DFT results

- hexagonal WSi2 (space group P6222), (0001) surface, ending in WSi2 over WSi2: DFT-r2SCAN out-of-plane displacement of outer tungsten atoms (positive away from the slab centre) -0.21 angstrom, out-of-plane displacement of outer silicon atoms (positive away from the slab centre) 0.06 angstrom
- CuTiSi2(1 0 0) surface (space group P4/nmm), terminated by CuTiSi2 over CuTiSi2: DFT-r2SCAN out-of-plane displacement of outer titanium atoms (positive away from the slab centre) -0.11 angstrom, out-of-plane displacement of outer copper atoms (positive away from the slab centre) -0.01 angstrom
- CdAlSbTe (space group R3m), (11-20) surface, ending in CdAlSbTe over CdAlSbTe: r2SCAN+rVV10 out-of-plane displacement of outer cadmium atoms (positive away from the slab centre) -0.46 angstrom, out-of-plane displacement of outer aluminum atoms (positive away from the slab centre) -0.63 angstrom, out-of-plane displacement of outer antimony atoms (positive away from the slab centre) 0.18 angstrom, out-of-plane displacement of outer tellurium atoms (positive away from the slab centre) 0.36 angstrom
- chalcopyrite SnCdAs2(1 1 0) surface, terminated by SnCdAs2 over SnCdAs2: r2SCAN+rVV10 out-of-plane displacement of outer cadmium atoms (positive away from the slab centre) -0.49 angstrom, out-of-plane displacement of outer tin atoms (positive away from the slab centre) -0.49 angstrom
- SrIr2O6 (space group P-31m), (2-1-14) surface, ending in SrO (out of SrIr2O2) over 2 O, Ir2O (out of SrIr2O2) and 2 O: DFT-r2SCAN out-of-plane displacement of outer strontium atoms (positive away from the slab centre) -0.56 angstrom, out-of-plane displacement of outer oxygen atoms (positive away from the slab centre) -0.18 angstrom
- Rh5LaSi2(0 1 1) surface (space group Immm), terminated by a half-occupied layer of La over Rh: DFT-r2SCAN out-of-plane displacement of outer lanthanum atoms (positive away from the slab centre) -0.48 angstrom
- IrCr2B2(1 0 0) surface (space group Pnnm), terminated by Cr over IrB2: DFT-r2SCAN out-of-plane displacement of outer chromium atoms (positive away from the slab centre) 0.02 angstrom
- CuSrAs(10-11) surface (space group P63/mmc), terminated by a half-occupied layer of Sr over Cu: DFT-r2SCAN out-of-plane displacement of outer strontium atoms (positive away from the slab centre) -0.30 angstrom
- AlPtMg(1 0 0) surface (space group Pnma), terminated by Mg over Al: DFT-r2SCAN out-of-plane displacement of outer magnesium atoms (positive away from the slab centre) -0.22 angstrom
- In2AuPt(10-11) surface (space group P-3m1), terminated by a half-occupied layer of Pt over In: DFT-r2SCAN out-of-plane displacement of outer platinum atoms (positive away from the slab centre) -0.27 angstrom
- Al7Sr8(1 1 0) surface (space group P213), terminated by Sr over Sr (out of SrAl), Sr, Al (out of SrAl) and 2 Al: DFT-r2SCAN out-of-plane displacement of outer strontium atoms (positive away from the slab centre) -0.18 angstrom
- Ni2Pt7 (space group P-31m), (10-10) surface, ending in NiPt2 over 3 Pt: DFT-r2SCAN out-of-plane displacement of outer nickel atoms (positive away from the slab centre) -0.23 angstrom, out-of-plane displacement of outer platinum atoms (positive away from the slab centre) -0.14 angstrom
- Rh5Ca2B4(0 0 1) surface (space group Fmmm), terminated by a half-occupied layer of Rh over Ca: DFT-r2SCAN out-of-plane displacement of outer rhodium atoms (positive away from the slab centre) -0.10 angstrom
- CaAl12Si4O27 (space group P-3), (11-22) surface, ending in O (out of 3 O) over half a plane of O, 2 O (out of 3 O) and O: DFT-r2SCAN out-of-plane displacement of outer oxygen atoms (positive away from the slab centre) -0.03 angstrom
- CuPO3F(0 1 1) surface (space group P-1), terminated by F over O: DFT-r2SCAN out-of-plane displacement of outer fluorine atoms (positive away from the slab centre) 0.03 angstrom
- NbAs2 (space group C2/m), (10-1) surface, ending in As over As and Nb: DFT-r2SCAN out-of-plane displacement of outer arsenic atoms (positive away from the slab centre) -0.09 angstrom
- Zr5ScN4(0 0 1) surface (space group C2/m), terminated by a half-occupied layer of Zr over Zr and N: DFT-r2SCAN out-of-plane displacement of outer zirconium atoms (positive away from the slab centre) -0.23 angstrom
- Cr2C(0 2 3) surface (space group Pbcn), terminated by Cr2C over Cr2C: DFT-r2SCAN out-of-plane displacement of outer chromium atoms (positive away from the slab centre) -0.04 angstrom
- hcp Sc (space group P63/mmc), (10-11) surface, ending in Sc over Sc: DFT-r2SCAN out-of-plane displacement of outer scandium atoms (positive away from the slab centre) -0.12 angstrom
- C28H22CuN8O6(0 1 0) surface (space group P-1), terminated by H over O (out of CHO), H, a half-occupied layer of H, H, 2 N, C, CH (out of CHO) and O: r2SCAN+rVV10 out-of-plane displacement of outer hydrogen atoms (positive away from the slab centre) 0.03 angstrom
- GdTlTe2(0001) surface (space group R-3m), terminated by a half-occupied layer of Tl over Te: r2SCAN+rVV10 out-of-plane displacement of outer thallium atoms (positive away from the slab centre) -0.38 angstrom
- Al4Nb2Sc(1 0 0) surface (space group I4/mmm), terminated by 2 Al over ScNb2: DFT-r2SCAN out-of-plane displacement of outer aluminum atoms (positive away from the slab centre) -0.03 angstrom
- Zn3MgTe4(0 0 1) surface (space group I-42m), terminated by a half-occupied layer of Zn over 2 Te: r2SCAN+rVV10 out-of-plane displacement of outer zinc atoms (positive away from the slab centre) -1.37 angstrom
- SnZnCu2S4(0 0 1) surface (space group I-42m), terminated by a half-occupied layer of Cu over 2 S: DFT-r2SCAN out-of-plane displacement of outer copper atoms (positive away from the slab centre) -1.04 angstrom
- BaSeF(1 0 -1) surface (space group C2/m), terminated by Ba over Se: r2SCAN+rVV10 out-of-plane displacement of outer barium atoms (positive away from the slab centre) -0.25 angstrom
- MnNa2P2O7(1 0 0) surface (space group P-1), terminated by O over MnO: r2SCAN+U out-of-plane displacement of outer oxygen atoms (positive away from the slab centre) 0.02 angstrom
- AuMg3(10-11) surface (space group P63/mmc), terminated by Mg over 2 Mg: DFT-r2SCAN out-of-plane displacement of outer magnesium atoms (positive away from the slab centre) -0.28 angstrom
- RbH2PO3 (space group P21/c), (100) surface, ending in H over HO, P (out of RbPO), half a plane of O, RbO (out of RbPO), H and O: DFT-r2SCAN out-of-plane displacement of outer hydrogen atoms (positive away from the slab centre) -0.11 angstrom
- emplectite (CuBiS2), (1 0 0) face, terminated by S over S and Bi2Cu2: r2SCAN+rVV10 out-of-plane displacement of outer sulfur atoms (positive away from the slab centre) 0.16 angstrom
- SnBa3P3(1 0 0) surface (space group P21/c), terminated by Ba over SnP: r2SCAN+rVV10 out-of-plane displacement of outer barium atoms (positive away from the slab centre) -0.39 angstrom
- La2Si3O9(0 0 1) surface (space group C2/m), terminated by a half-occupied layer of O over 2 O and Si: DFT-r2SCAN out-of-plane displacement of outer oxygen atoms (positive away from the slab centre) -0.38 angstrom
- SrAg2Ge2 (space group I4/mmm), (001) surface, ending in half a plane of Ag over Ge: DFT-r2SCAN out-of-plane displacement of outer silver atoms (positive away from the slab centre) -0.39 angstrom